Computed values

single Ti adatom on bare rutile TiO2(110), before reaction with the surface; r²SCAN+rVV10 (remark: this method missed its lab check; the intact adatom is only metastable; depends on the slab's thickness); adatom adsorption energy vs. free atom, sign chosen so that positive means bound: 5.24 eV
inverse spinel zinc orthostannate in P4$_{1}$22, no. 91, Gd$_{\mathrm{Sn}}$, atoms exchanged with reservoirs of the pure elements; r²SCAN with HSE06 band edges (remark: the guest's 4f shell is frozen; not checked against measurements); defect formation energy with E$_{F}$ halfway between the VBM and CBM: -2.16 eV; ground-state defect charge for E$_{F}$ − E$_{V}$ = E$_{g}$/2: -1 e
amorphous In-Ga-Zn oxide (In:Ga:Zn = 3:2:1), O atom (bonded to 2 In, 1 Ga and 1 Zn at 1.83 to 2.37 Å), defect-free, quenched sample 8; r²SCAN with semicore states (remark: such values missed their lab check; a learned potential made the glass); ¹⁷O quadrupole coupling constant (C_Q): 3.52 MHz
bare Rh(111), ordered monolayer of the phosphonic acid C4H11O3P (R-PO(OH)2 → RPO3H* + ½ H2, R = butyl), 4.02 molecules per nm², 1 per cell; optB88-vdW on rev-vdW-DF2 geometries (remark: this kind of calculation missed its lab check; such changes were mostly too negative; noisy by about 0.05 eV); WF shift vs. uncoated substrate: -1.62 eV
initially bare Si(111), with adatoms and rest atoms (2×2), after adsorbing 5.2 I per nm², 1.53 nm² cell; r²SCAN+rVV10 (remark: a rebuilt layer, which a real surface needn't reach); mean QTAIM (Bader) atomic charge in the starting surface, surface Si subsequently bonded to 1 added I: 0.05 e; mean net atomic charge (Bader) after modification, surface Si with 1 added I neighbors: 0.39 e; average initial length of the Si–Si back bonds left unbroken by the modification, for surface Si atoms that bond to 1 added I: 2.399 angstrom; average length of the unbroken Si–Si back bonds after surface modification, for surface Si atoms with 1 added I attached: 2.393 angstrom
N vacancy with added F near the interface of Si$_{3}$N$_{4}$ on the polar faces of GaN, d = 1.4 Å into GaN, interface 1: Ga-polar GaN(0001)/Si$_{3}$N$_{4}$; HSE06 (remark: one site in one model; a lower state of another sort isn't counted; not checked against measurements); F removal energy referenced to the free atom at E$_{F}$ = E$_{v}$ + E$_{g}$ of GaN (positive if bound): 4.30 eV
Si(SiH$_{3}$)$_{3}$-Cl + HF$_{2}$⁻ (Si-Cl cleavage in water, cluster model of halogen-etched Si), with 2 extra explicit water molecules and 1 M etchant, via an associative route; ωB97M-V/SMD//B3LYP-D4 (remark: this method missed its lab check; the change with temperature is unreliable; rough, as its top isn't a saddle); Gibbs free energy of activation ΔG‡ at 80 °C for the greatest climb from the reactants or any previously reached minimum: 23.8 kJ mol⁻¹; log10 of the per-bond transition state theory rate in s⁻¹ at 80 °C in 1 M etchant: 9.3
copper (Cu) in Fm$\bar{3}$m, no. 225, (100) cleavage with Al replacing Cu atoms at the fracture plane, Al coverage 3.92 atoms nm⁻² or 1 per 4 primitive 1×1 cells, no net cell charge, cleavage through a 1.79 Å interlayer gap; r²SCAN+rVV10 on r²SCAN geometries (remark: not checked against measurements); rigid ΔW$_{sep}$ per Al atom (doped minus pure crystal): -0.13 eV; maximum traction under rigid separation (estimated at the r2SCAN peak-traction opening): 24.8 GPa; relative change in peak traction compared with the pure crystal, estimated at the r2SCAN peak opening: -1.7 %
an extra B atom in amorphous TiN, relaxed from the largest voids, mean over sites; PBEsol on r²SCAN geometries (remark: not checked against measurements; a learned potential made the glass; an estimate, as the glass settled further at some sites); solution energy with bulk boron as the reference state: 0.38 eV
aqueous conversion of [Sr(C6H5O2)(H2O)7]⁺ (square antiprismatic, singlet, ligand bound by 1 phenolic O, protonated at phenolic O) to [Sr(C6H5O2)(H2O)6]⁺ (dodecahedral, singlet, ligand bound by 1 phenolic O and 1 phenolic OH, protonated at coordinated phenolic O), balanced by liquid water; ligand, in any protonation state: catecholate; PBE0-D3(BJ)/SMD//B3LYP-D4 with no outer waters (remark: not checked against measurements); standard Gibbs energy change (ΔG°, 25 °C): -4.9 kJ mol⁻¹
m-phase HfO$_{2}$(001) contacted on both sides by Ti$_{3}$AlC(001), added Mg atom (bonded to 4 O at 1.95 to 2.04 Å; 2.9 Å into the monoclinic HfO2(001) from the electrode's outer plane) at Mg on Hf's site (2.9 Å into the monoclinic HfO2(001) from the electrode's outer plane) in a stack; LAK ΔSCF on r²SCAN geometries (remark: atoms' shifts narrowly missed their lab check; one small model of the interface; the stack's own moments are left out; the oxide's binding energies are probably too high); Mg 2p CEBE (zero at E$_{F}$, scale calibrated to one measured line): 51.08 eV
the gas-phase abstraction Ta(CH3)3Cl2 + GeH3 → Ta(CH3)3Cl + GeH3Cl; PBE0-D3(BJ)//ωB97X-D3(BJ) (remark: the same calculation in ωB97M-V missed its lab check on transition metals' reaction enthalpies; strong spin-orbit coupling is left out); Δ$_{r}$H(298 K): 15.0 kJ mol⁻¹
near-interface N vacancy complexed with 2 F atoms for Si$_{3}$N$_{4}$ on the polar faces of Al$_{0.25}$Ga$_{0.75}$N, in the Al$_{0.25}$Ga$_{0.75}$N layer, 1.4 Å from its metal-polar (0001) boundary with Si$_{3}$N$_{4}$ (interface 1); HSE06 (remark: one site in one model; not checked against measurements); binding energy (positive if bound) relative to 2 separate atoms of interstitial F 6.0 Å into the Al0.25Ga0.75N (Fermi level at the VBM of Al0.25Ga0.75N): 8.78 eV; binding energy (positive if bound) relative to 2 separate atoms of interstitial F 6.0 Å into the Al0.25Ga0.75N (Fermi level at mid-gap of Al0.25Ga0.75N): 6.36 eV; binding energy (positive if bound) relative to 2 separate atoms of interstitial F 6.0 Å into the Al0.25Ga0.75N (Fermi level at the CBM of Al0.25Ga0.75N): 3.12 eV
Aurivillius-phase SBT in Cmc2$_{1}$, no. 36, As$_{\mathrm{Ta}}$, atoms exchanged with reservoirs of the pure elements; rev-vdW-DF2 with HSE06 band edges (remark: not checked against measurements); defect formation energy with E$_{F}$ halfway between the VBM and CBM: 6.60 eV; ground-state defect charge for E$_{F}$ − E$_{V}$ = E$_{g}$/2: 0.00 e
ordered Ga$_{0.125}$Al$_{0.875}$N in Cm, no. 8, Ag$_{\mathrm{Al}}$, alloy with ordered site occupancy, 2a crystallographic site with 4 adjacent nitrogen atoms, 1.90 Å away on average; r2SCAN; Bader charge of the Ag atom in charge state +1: 0.76 e; Bader charge of the Ag atom in charge state 0: 0.68 e; Bader charge of the Ag atom in charge state -1: 0.54 e; Bader charge of the Ag atom in charge state -2: 0.32 e
a-In$_{2}$O$_{3}$, In atom (neighbours O at 2.13, 2.16, 2.16, 2.21 and 2.22 Å; H at 1.89 Å; nearest metal In at 3.01 Å; 1.89 Å from the defect) at two interstitial H from a split H2 (charge 0; as one H on metal and a hydroxyl; the metals nearest to either H are In at 1.9 Å, In at 2.1 Å, In at 2.6 Å, In at 2.6 Å and In at 3.1 Å); LAK ΔSCF on r²SCAN geometries (remark: not checked against measurements; a learned potential made the glass; includes a lasting rearrangement of the glass); In 3d core-level shift (CLS) from the mean In binding energy in the pristine film: -0.30 eV